{"compound": "underdense amorphous InGaZnO4 of density 4.75 g/cm³", "system": "Ga atom (bonded to 4 O; 3.21 Å from the defect) at interstitial H (charge +1; as a hydroxyl; nearest metals In at 2.5 Å, In at 2.6 Å, In at 2.7 Å, Zn at 2.9 Å and Ga at 3.2 Å)", "method": "LAK on r²SCAN geometries", "remark": "such values missed their lab check; a learned potential made the glass", "quadrupole coupling C_Q of ⁷¹Ga [MHz]": -12.5}
{"compound": "the gas-phase reaction Zn(iPr-amd)(C2H5) → Zn(iPr-amd) + C2H5", "system": "iPr-amd: N,N'-diisopropylacetamidinate", "method": "r²SCAN-D4//PBE0-D3(BJ)", "remark": "not checked against measurements", "reaction enthalpy at 298 K [kJ/mol]": 260.5}
{"compound": "HCHO adsorbed on Si-terminated ZrSi2(021) (axes c < a < b)", "method": "optB88-vdW//rev-vdW-DF2", "remark": "the same calculation in rev-vdW-DF2 missed its lab check", "adsorption energy (negative if bound) [eV]": -1.92, "formation energy (against CH4(g), H2O(g) and H2(g)) [eV]": 0.34}
{"compound": "Cu", "space_group": "No. 225", "system": "substitutional-interstitial F-N pair (F on the Cu site), 108-site supercell, pair separation 3.46 Å, 1 common host neighbor, N coordinated by 6 Cu", "method": "RPBE on rescaled r²SCAN geometries", "remark": "not checked against measurements", "binding energy (positive if they attract) [eV]": 0.032}
{"compound": "Si-site vacancy at the Rh/Si-terminated surface of the MnP-type RhSi(010) slab", "system": "bulk-truncated surface", "method": "PBEsol + transition-state theory with r²SCAN vibrations", "remark": "the same calculation in r2SCAN missed its lab check on pure metals' adatoms; a lower path may exist", "log10 of the defect's own diffusion coefficient in cm²/s at 300 °C (along [100])": -13.8, "log10 of the surface mass-transport diffusivity δD in cm³/s at 100 °C (along [100], stoichiometric crystal)": -39.4, "log10 of the surface mass-transport diffusivity δD in cm³/s at 300 °C (along [100], stoichiometric crystal)": -28.7, "log10 of the surface mass-transport diffusivity δD in cm³/s at 400 °C (along [100], stoichiometric crystal)": -25.7}
{"compound": "gaseous AuBr", "system": "name: gold monobromide", "method": "PBE0-D3(BJ)//ωB97X-D3(BJ)", "remark": "not checked against measurements; includes a large, rough spin-orbit shift", "vertical ionization energy [eV]": 9.73, "adiabatic ionization energy [eV]": 9.74}
{"compound": "Al-doped rutile TiO2 with 2 Al replacing Ti and 1 O vacancy per 16 formula units", "system": "lowest arrangement found, stress-free, space group Fmm2, the ideal rutile cell's axes a ≤ b", "method": "DFT (LDA)", "remark": "not checked against measurements; functionals disagree on whether it's polar; the cell is polar, so this may be a frozen ferroelectric's response; undoped rutile TiO2 comes out much too soft; includes local shifts around the defects", "ionic polarization from formal charges [μC/cm²]": 7.9}
{"compound": "titanium silicide Ti5Si3", "space_group": "No. 193", "system": "titanium vacancy, crystallographic position 4d, occupied by Ti in the ideal crystal", "method": "PBEsol + dilute-defect thermodynamics", "remark": "not checked against measurements", "effective formation energy at low temperature (stoichiometric crystal) [eV]": 2.84}
{"compound": "the gas-phase reaction Ru(chd)(CO)3 → Ru(chd)(CO)2 + CO", "system": "chd: 1,3-cyclohexadiene", "method": "r²SCAN-D4//PBE0-D3(BJ)", "remark": "the same calculation in ωB97M-V missed its lab check", "reaction enthalpy at 298 K [kJ/mol]": 182.0}
{"compound": "Au substituting for Si at the Σ7 (321)[-111] symmetric tilt grain boundary in diamond-cubic Si", "system": "substituting on the most compressed Si site, charge 0, one solute atom per 1.66 nm²", "method": "DFT-r2SCAN", "remark": "not checked against measurements", "segregation energy from a substitutional site in bulk Si (negative if bound) [eV]": -0.52}
{"compound": "amorphous Al2O3 with 7.2 OH per nm²", "system": "reaction Ru(cymene)(chd) → Ru(cymene)* + chd (Ru(cymene)(chd) = (1,3-cyclohexadiene)(p-cymene)ruthenium), 1.11 nm² cell", "method": "r²SCAN+rVV10", "remark": "not checked against measurements; one patch of a glass that a learned potential made; other bonds change too; the slab has a lower form", "reaction energy (from the separated reactants to the separated products) [eV]": 2.60}
{"compound": "In-Ga-Zn oxide (amorphous, 3:1:1 metal atomic ratio)", "system": "O atom (bonded to 3 In and 1 Zn; 2.82 Å from the defect) at an O vacancy holding two H (charge 0; as two H on metals; the missing O was bonded to 3 In; nearest metals In at 2.0 Å, In at 2.2 Å, In at 2.5 Å, Zn at 2.6 Å and In at 3.6 Å)", "method": "LAK on r²SCAN geometries", "remark": "such values missed their lab check; a learned potential made the glass", "quadrupole coupling C_Q of ¹⁷O [MHz]": 2.24}
{"compound": "gaseous YH(OMe)2", "system": "name: hydridodimethoxoyttrium", "method": "ωB97M-V//ωB97X-D3(BJ)", "change in the cation's energy on relaxing from the neutral's geometry (the cation is rearranged) [eV]": -1.87, "change in the anion's energy on relaxing from the neutral's geometry [eV]": -0.22}
{"compound": "diamond (C)", "system": "germanium on a lattice site, charge state 0, 1×10²⁰ defects per cm³", "method": "PBEsol (partly with r²SCAN force constants) + T-matrix and Boltzmann transport", "remark": "the same calculation in r2SCAN missed its lab check", "lattice thermal conductivity at 200 K [W/(m K)]": 937, "lattice thermal conductivity at 400 K [W/(m K)]": 514, "lattice thermal conductivity at 600 K [W/(m K)]": 440}
{"compound": "gaseous MoCp2Br", "system": "name: bromobis(cyclopentadienyl)molybdenum", "method": "binary-encounter-Bethe (BEB) theory on Hartree-Fock orbitals with an ωB97M-V threshold", "remark": "not checked against measurements; its ionization threshold is unsure; Hartree-Fock's electronic state may differ from DFT's", "electron-impact ionization rate coefficient (Maxwellian electrons, kT = 2 eV) [m³/s]": 2.2e-15, "electron-impact ionization rate coefficient (Maxwellian electrons, kT = 3 eV) [m³/s]": 1.2e-14, "electron-impact ionization rate coefficient (Maxwellian electrons, kT = 5 eV) [m³/s]": 5.7e-14, "electron-impact ionization rate coefficient (Maxwellian electrons, kT = 10 eV) [m³/s]": 2.5e-13}
{"compound": "zinc-blende GaP", "system": "cobalt-on-gallium substitution, defect charge -1, spin magnetic moment 3 μ_B", "method": "DFT-PBEsol", "remark": "its small supercell probably lowers the symmetry", "distance from Co to P (the 4 nearest P) [Å]": 2.23, "stretching force constant between Co and P (the 4 nearest P) [eV/Å²]": 6.5}